First-principles data

Compound & Symmetry & System & Theory & Remark & Result \\
\hline
Cd2AsI & No. 122 & - & HISS & - & elastic constant C33 48.90 GPa; elastic constant C44 15.43 GPa; νH 0.344; isotropic aggregate VP 3.032 km/s; transverse acoustic velocity vT in polycrystalline form 1.480 km/s; elastic-constant Debye temperature TD 153.2 K \\
zinc blende Si0.5Ge0.5 & - & uniaxial [110] strain of +2.25%, laterally clamped & mBEEF & - & strain energy 4.948 meV/atom; uniaxial stress (tension positive) 3.720 GPa \\
In4NAs3 & No. 38 & - & HISS & - & cell volume per atom 24.2 Å³ per atom \\
LuWO4 & No. 13 & external pressure of 5 GPa & AM05 & - & average DOS within approximately ±0.4 eV of the Fermi level 0.443 states/eV per atom \\
InAl6Sb3As4 & C2/m & - & PET-MAD-S 1.6 (machine-learned potential) & - & Hill shear modulus 29.46 GPa; Hill Young's modulus EH 77.58 GPa; νH 0.317; isotropic aggregate VP 4.565 km/s; transverse acoustic velocity vT in polycrystalline form 2.364 km/s; elastic-constant Debye temperature TD 284.7 K \\
cesium bisulfide & No. 11 & (010) biaxial strain, ε = -0.5% & DD-RSH-CAM & - & computed band gap Eg 6.02 eV \\
ZrTa2Nb3 & No. 123 & - & DFT (PBEsol) & - & lowest ω_opt(Γ) (< 0 if imaginary) 52.18 cm^-1; phonon-induced electrical resistivity parallel to the basal plane at 300 K 34.04 uOhm cm; phonon-limited electrical resistivity ρc at 300 K 60.98 uOhm cm; dimensionless electron–phonon coupling λel-ph 1.582; 300 K electron mean free path 1.552 nm \\
Sc6SbAs2Se3 & No. 12 & - & BEEF-vdW & - & E_f -1.39 eV per atom \\
dinickel boride & No. 140 & - & TPSS & - & average DOS within approximately ±0.2 eV of the Fermi level 0.604 states/eV per atom \\
CaIrRhO6 & No. 149 & - & DFT (PBEsol) & - & transverse acoustic velocity vT in polycrystalline form 2.574 km/s; elastic-constant Debye temperature TD 369.4 K \\
SrPt2ZnCd & No. 119 & - & PBEsol+SOC & doubtful: it includes the strain energy of another functional's geometry & E_f -0.49 eV per atom \\
MoAl & No. 194 & - & MS-B86bl & - & average DOS within approximately ±0.2 eV of the Fermi level 0.632 states/eV per atom; mean Fermi speed 6.023 10⁵ m/s \\
ordered Mg0.5Cd0.5Se0.5S0.5 & No. 25 & (001) biaxial strain, ε = -1.5% & DFT (PBEsol) & - & strain energy 4.291 meV/atom; average in-plane stress (tensile positive) -2.197 GPa \\
Ti2InAlC & No. 123 & - & DFT (r2SCAN) & - & phonon-induced electrical resistivity parallel to the basal plane at 300 K 44.74 uOhm cm; phonon-limited electrical resistivity ρc at 300 K 43.67 uOhm cm; dimensionless electron–phonon coupling λel-ph 0.554; 300 K electron mean free path 3.189 nm \\
GeSSe & No. 156 & - & DFT (LDA) & - & average DOS within approximately ±0.2 eV of the Fermi level 0.190 states/eV per atom \\
ordered Hf0.5Zr0.5Mo & No. 123 & fixed HfTaMo2 cell & DFT (PBEsol) & - & average DOS within approximately ±0.2 eV of the Fermi level 1.479 states/eV per atom; mean Fermi speed 4.307 10⁵ m/s; free-carrier plasma energy averaged over all directions 8.341 eV; ħω_p,ab 8.282 eV; c-axis Drude plasma frequency 8.458 eV; bulk resistivity × MFP, directional mean 4.129 10⁻¹⁶ Ω m² \\